Calculated properties

H-terminated Si(111) (one H per top-layer Si atom), surface Si atom (bonded to 4 Si, and to Ru of the adsorbate; 0.8 Å below the adsorbate-free surface's top heavy atom) beside reacted RuO4 (split into Ru (on Si), 2 × OH (with H from the slab, on Si) and 2 × O (on Si)), 0.87 nm⁻² coverage | r2SCAN ΔSCF on r2SCAN+rVV10 geometries (remark: its lab check passed, but had no case like this; other products may be lower) | Si 2p3/2 core-electron binding energy (CEBE) from the adsorbate-free substrate's vacuum level on a scale anchored to one measured line: 103.40 eV | ΔBE(Si 2p3/2) vs. the substrate peak: -0.59 eV | initial-state component of the Si 2p3/2 binding energy shift with respect to the substrate line: -0.68 eV | Si 2p3/2 XPS shift due to final-state effects, measured from the substrate's own peak: 0.09 eV
a 5-layer stack of WS2 in AbA BcB CaC BcB AbA stacking, sites lettered from the bottom, anions in capitals | rev-vdW-DF2 (remark: not checked against measurements) | lattice constant set equal to that of the freestanding monolayer: 3.170 Å | interlayer binding energy per unit area per interface: 22.55 meV/Å² | electrostatic potential offset between vacuum plateaus (top minus bottom): 0.0 mV | P_2D (out of plane, positive upward): 0.000 pC/m
C on B's site beside C on N's site in free-standing monolayer h-BN | r2SCAN+rVV10 + spin-orbit coupling (remark: the electrons may not be bound; the conduction band edge is a weakly bound state; such values missed their lab check) | charge-state transition level (−1/0) under the CBM: -0.17 eV
Hf in place of Zr at the 180° domain wall on (100) in polar orthorhombic (Pca21) Hf0.5Zr0.5O2, with the tetragonal pattern kept and the polar layers in register, cations ordered in planes that alternate along c, charge 0, defect at (0.5, 0, 0.5) of the non-polar parent's cell, one defect per 51 Å² of wall | r2SCAN on r2SCAN+rVV10 geometries (remark: not checked against measurements; the fixed cell favours places midway through a step) | E_b to the domain wall (positive if attractive): 0.002 eV
an extra Ru atom in amorphous Ru80P20, relaxed from the largest voids, mean over sites | r²SCAN (remark: a learned potential made the glass) | Bader charge of Ru at its equilibrium site: 0.06 e | Bader volume of Ru at rest: 13.6 Å3 | on-site magnetic moment of ruthenium in its relaxed configuration: 0.0 μ_B | shortest Ru–X distance (X = any atom), relaxed geometry: 2.31 Å
amorphous SiO₂ with a surface OH density of 4.1 nm⁻², S atom (in a molecule with no bond to the surface; bonded to 3 O and C) of intact adsorbed MeSO3H, 0.69 nm⁻² coverage | r2SCAN on r2SCAN+rVV10 geometries (remark: one small patch, and a learned potential made the glass; the surface is metastable, as it has a lower form) | Q_Bader of S (ground state): 3.18 e | QTAIM charge of S in the presence of the core hole, including the hole's charge: 2.34 e | adsorbate Bader electron gain in the core-hole state (overstates charge transfer): 0.09
porous organosilicate glass (SiCOH) with two methyl groups to three Si (modelled as Si27C18O45H54), reaction Si-CH3 + H2O → Si-OH + CH4 of one molecule with one Si-CH3 bond, at one 1.84 Å bond picked for a low transition state, with the attacked Si bonded to 3 O and 1 C, and the leaving C to 3 H and 1 Si at angles of 110°, 111° and 111° to the bond | PBE0-D3(BJ) on r2SCAN+rVV10 geometries (remark: the same calculation in r2SCAN+rVV10 missed its lab check on reaction energies; the glass is a bond-switching model; includes a lasting rearrangement of the glass) | energy of reaction (referenced to the free gas and pristine glass, with the byproduct desorbed to the gas phase, negative when favorable): -1.04 eV
an interstitial O2 molecule in amorphous Ga-Zn oxide (Ga:Zn = 2:1), at a site beside a void where it rests at charge 0 as a triplet O2 molecule, with O bonded to no metal, and O bonded to no metal | r²SCAN (remark: a learned potential made the glass; not checked against measurements, and a related check on crystals missed; one site in one model) | correlation energy U: -0.24 eV
intermediate species in Ge–Si bond rupture via HF attack on GeH(SiH₃)(OH)-SiH₃ (a molecular model of SiGe) in aqueous medium, 3 further explicit waters, etchant at 1 mol/L, associative path; at this point: adduct | ωB97M-V/SMD//B3LYP-D4 | WBI(Ge–Si_leaving): 0.97 | net atomic charge of the germanium centre from intrinsic atomic orbitals: 0.50 e | IAO charge q(Si) of the leaving atom: 0.43 e | WBI of the newly formed Ge–F bond: 0.47
acid dissociation [Cu(H₂O)₆]²⁺ ⇌ [Cu(OH)(H₂O)₅]⁺ + H⁺ in water | LC-ωPBE-D3(BJ)/SMD//B3LYP-D4 with no outer waters and a literature proton hydration energy (remark: the same calculation in ωB97M-V/SMD missed its lab check; the method's mean absolute error on like measurements is 4.1 log units) | negative base-10 logarithm of the acid dissociation constant at 25 °C: 5.5
the gas-phase reaction GeMe(NMe2)3 → Ge(NMe2)3 + Me | CCSD(T)//PBE0-D3(BJ) | bond strength as the dissociation enthalpy at T = 298 K: 323.7 kJ mol⁻¹
clean Ag(111), ordered monolayer of the thiol C12H26S (R-SH → RS* + ½ H2, R = dodecyl), areal density 3.97 nm⁻², 2-molecule supercell | rev-vdW-DF2 (remark: this kind of calculation missed its lab check; without the metal adatoms that real thiolates bind) | monolayer height, measured from the uncoated surface's highest atom to the molecules' highest atom with H omitted: 12.3 Å
Ir(111) with one fcc-bound O atom per four top-layer Ir atoms (2×2 periodicity), C atom (in C14H17Ru; bonded to 2 H and C, and to Ir of the surface) of the adsorbed product of the step Ru(EtCp)2 → C14H17Ru* + H* (Ru(EtCp)2 dissociates at a C-H bond of an ethyl's CH3), 0.98 nm⁻² coverage | RPBE ΔSCF on r2SCAN+rVV10 geometries (remark: its lab check passed, but had no case like this; the product may have lower forms) | C 1s XPS peak position on a Fermi-referenced binding-energy scale calibrated with one measured line: 282.85 eV
Pca2₁ HfO₂ with 6.25% Y on cation sites and 3.12% F on anion sites, no applied stress, one quasirandom Hf₃₀Y₂O₆₂F₂ supercell, single-domain homogeneous reversal, Pbcm-mediated, O crossing from one side of the cation planes to the other | PBEsol (remark: the same calculation in r2SCAN+rVV10 missed its lab check; real films switch at far lower fields) | intrinsic coercive field for forward switching, from the steepest slope of the energy path: 17.6 MV/cm | backward-switching intrinsic E_c, from the steepest gradient of the energy–polarization path: 17.6 MV/cm
alpha-gallium nitride, interstitial W (Wᵢ) diffusion, path: the lowest for long-range travel within one plane, charge +2 | PBEsol (remark: a rival form or path lies close; not checked against measurements) | migration volume (positive if pressure raises the barrier): 0.6 Å3
glassy Ga₂O₃, O atom (of a hydroxyl; neighbours Ga at 1.85 Å (which has 4 O), Ga at 1.94 Å (5 O); H at 0.969 Å; 0.97 Å from the defect) at interstitial H (charge -1; as a hydroxyl; nearest metals Ga at 2.4 Å, Ga at 2.4 Å, Ga at 2.8 Å, Ga at 3.0 Å and Ga at 3.3 Å) | r²SCAN (remark: such values missed their lab check; a learned potential made the glass; metals trap two of the electrons, and in HSE06 such forms are almost never as stable as charge +1; includes a lasting rearrangement of the glass; the sign means little, as η is near 1) | ¹⁷O QCC (C_Q): -7.06 MHz | asymmetry parameter η of the electric field gradient tensor: 0.93